DFT results

Q: What does r²SCAN give for Cu₂SeTe₂Zr in #12?
A: The electrons per atom (filled shells, Te 5p) is 4.5, the band centre from the valence band top (filled shells, Te 5p) is -3.26 eV, the electrons per atom (filled shells, Se 4p) is 4.6 and the band centre from the valence band top (filled shells, Se 4p) is -3.78 eV.

Task: estimate the r2SCAN+U result for Fe₂O₂₄P₆TeV₃ in #1.
Answer: electrons per atom (filled shells, Fe 3d) 6.1, band centre from the valence band top (filled shells, Fe 3d) -3.86 eV, electrons per atom (filled shells, V 3d) 3.0, band centre from the valence band top (filled shells, V 3d) -2.98 eV, electrons per atom (filled shells, P 3p) 1.0 and band centre from the valence band top (filled shells, P 3p) -6.73 eV

Task: estimate the r²SCAN result for nickel antimonide (Ni₄Sb) in #87.
Answer: electrons per atom (filled shells, Ni 3d) 8.9, band centre from the Fermi level (filled shells, Ni 3d) -1.86 eV, electrons per atom (filled shells, Sb 5s) 1.5, band centre from the Fermi level (filled shells, Sb 5s) -11.24 eV, electrons per atom (filled shells, Sb 5p) 3.6 and band centre from the Fermi level (filled shells, Sb 5p) -5.38 eV

Task: estimate the r²SCAN result for AsCHfNb in #164.
Answer: electrons per atom (filled shells, Hf 5d) 3.0, electrons per atom (filled shells, Nb 4d) 4.1, band centre from the Fermi level (filled shells, Nb 4d) -3.64 eV, electrons per atom (filled shells, C 2p) 3.3, band centre from the Fermi level (filled shells, C 2p) -4.17 eV and electrons per atom (filled shells, As 4s) 1.5

Task: estimate the r²SCAN result for rhombohedral aluminum carbide.
Answer: electrons per atom (filled shells, Al 3p) 1.5, electrons per atom (filled shells, C 2p) 3.9 and band centre from the valence band top (filled shells, C 2p) -2.95 eV

Task: estimate the r2SCAN+rVV10 result for rubidium barium mercury bromide (RbBaHgBr₅) in #15.
Answer: electrons per atom (filled shells, Rb 4p) 6.0, band centre from the valence band top (filled shells, Rb 4p) -9.06 eV, electrons per atom (filled shells, Ba 5p) 6.0, band centre from the valence band top (filled shells, Ba 5p) -11.02 eV, electrons per atom (filled shells, Hg 5d) 10 and band centre from the valence band top (filled shells, Hg 5d) -5.30 eV

Q: What does r²SCAN give for GdGe₃H₂K₃O₁₀ in #62?
A: The electrons per atom (filled shells, H 1s) is 0.3 and the band centre from the valence band top (filled shells, H 1s) is -5.79 eV.

Task: estimate the r²SCAN result for calcium iridium phosphide (Ca₃Ir₆P₅) in #59.
Answer: electrons per atom (filled shells, Ir 5d) 8.0, band centre from the Fermi level (filled shells, Ir 5d) -3.66 eV, electrons per atom (filled shells, P 3p) 3.7 and band centre from the Fermi level (filled shells, P 3p) -5.36 eV

Q: What does r²SCAN give for the Y-Au-Ga compound Y₂AuGa in #123?
A: The electrons per atom (filled shells, Ga 4p) is 2.4 and the band centre from the Fermi level (filled shells, Ga 4p) is -1.92 eV.

Q: What does r²SCAN give for silver copper indium sulfide (AgCuIn₂S₄) in #82?
A: The electrons per atom (filled shells, Ag 4d) is 9.8, the band centre from the valence band top (filled shells, Ag 4d) is -3.37 eV, the electrons per atom (filled shells, Cu 3d) is 9.8, the band centre from the valence band top (filled shells, Cu 3d) is -1.43 eV, the electrons per atom (filled shells, In 5s) is 1.0 and the band centre from the valence band top (filled shells, In 5s) is -7.01 eV.

Q: What does r²SCAN give for cerium gallium chloride (Ce₃Ga₄Cl) in #140?
A: The electrons per atom (filled shells, Ga 4p) is 2.1, the band centre from the Fermi level (filled shells, Ga 4p) is -2.36 eV, the electrons per atom (filled shells, Cl 3p) is 5.1 and the band centre from the Fermi level (filled shells, Cl 3p) is -6.86 eV.

Q: What does r2SCAN+U give for Ba₂FeGe₂O₇ in #113?
A: The electrons per atom (filled shells, Ge 4p) is 1.0, the band centre from the valence band top (filled shells, Ge 4p) is -5.61 eV, the electrons per atom (filled shells, O 2p) is 5.1 and the band centre from the valence band top (filled shells, O 2p) is -3.97 eV.

Task: estimate the r2SCAN+rVV10 result for rubidium silver cadmium chloride (Rb₂AgCdCl₅) in #36.
Answer: electrons per atom (filled shells, Cl 3p) 5.7 and band centre from the valence band top (filled shells, Cl 3p) -2.40 eV

Task: estimate the r²SCAN result for PtTi3Se6 in R-3.
Answer: electrons per atom (filled shells, Pt 5d) 8.8, band centre from the Fermi level (filled shells, Pt 5d) -3.62 eV, electrons per atom (filled shells, Ti 3d) 2.8, band centre from the Fermi level (filled shells, Ti 3d) -2.88 eV, electrons per atom (filled shells, Se 4p) 4.5 and band centre from the Fermi level (filled shells, Se 4p) -3.85 eV

Q: What does r²SCAN give for the Pd-Ag compound PdAg in #12?
A: The electrons per atom (filled shells, Pd 4d) is 9.5, the band centre from the Fermi level (filled shells, Pd 4d) is -2.00 eV, the electrons per atom (filled shells, Ag 4d) is 9.8 and the band centre from the Fermi level (filled shells, Ag 4d) is -4.30 eV.

Q: What does r²SCAN give for La2Rh3Ga in R-3m?
A: The electrons per atom (filled shells, Ga 4s) is 1.1, the band centre from the Fermi level (filled shells, Ga 4s) is -7.29 eV, the electrons per atom (filled shells, Ga 4p) is 2.1 and the band centre from the Fermi level (filled shells, Ga 4p) is -2.90 eV.